With DFT-r2SCAN, we obtain for interstitial Fe in beta-CdP2 in P43212 a ΔV_rel(Fe_i) of 25.3 Å³ and a change in total magnetization of the cell upon insertion of one Fe atom of 2 μ_B.
With G0W0 with spin-orbit coupling, we obtain for SiSe in P21/c, No. 14 a calculated energy band gap of 1.58 eV.
With DFT-r2SCAN, we obtain for Mg2RhGe in P63/mmc, No. 194 a magnetization M of 0.00 μB per atom.
With DFT-HSE06, we obtain for AlGeO3 in P-31m, No. 162 a calculated direct band gap of 4.99 eV and a calculated band gap including spin-orbit coupling of 4.99 eV.
Calculations on PtSnO4 in I41md, No. 109 with DFT-r2SCAN yield a B0 of 228 GPa.
With r2SCAN+rVV10, we obtain for La3Mg3Ru2 in P4/mmm a B0 of 51 GPa.
Calculations on Ca in dilute solid solution in Hf5ZrN6 in C2/m, No. 12 with DFT-r2SCAN yield an E_sol(Ca) of -1.87 eV, a dissolution energy of calcium at saturation of -0.13 eV and a volume change per Ca solute atom of 2.5 Å³.
Calculations on CaPtF6 in R-3, No. 148 with DFT-HSE06 yield a calculated energy band gap of 4.96 eV.
With DFT-r2SCAN, we obtain for CaPd2As2 in I4/mmm, No. 139 a modulus of rigidity of 31 GPa and a Young modulus of 83 GPa.
With DFT-r2SCAN, we obtain for Ho2CuS in Cmcm a density ρ of 8.46 g/cm3, an energy relative to competing phases of -15 meV/atom and a Fermi-level density of states of 0.46 per eV per atom.
With DFT-r2SCAN, we obtain for the Zr6PtSn(111) surface in Pm-3, No. 200 an E_surf of 1.64 J/m^2.
Calculations on Ni3In in Pm-3m with r2SCAN, from the Fermi surface yield a mean plasma energy ħω_p of 4.52 eV.
Calculations on an O monovacancy in barium tetragermanate-type BaSi4O9 in P321, No. 150 with the study of a defect (r2SCAN, against HSE06's band edges) yield an E_f(V_O) at EF = E_VBM + Eg/2 in the O-poor limit of 1.02 eV.
Calculations on Nb2Mo2AlC3 in P63/mmc, No. 194 (face: (0 0 1), rich: C) with DFT-r2SCAN yield a surface formation energy of the most stable termination of the (001) facet at the upper limit of the carbon chemical potential of 2.24 J/m^2 and a work function of the most stable (001) termination in the C-rich limit of 4.58 eV.
With DFT-r2SCAN, we obtain for RhAg24Sn7 in Imm2 a volume of 18.5 Å3/atom.
With RPBE, we obtain for the Zr3N2(0001) surface in R-3m, No. 166 (slab: large) a H adsorption energy (RPBE) of -1.287 eV.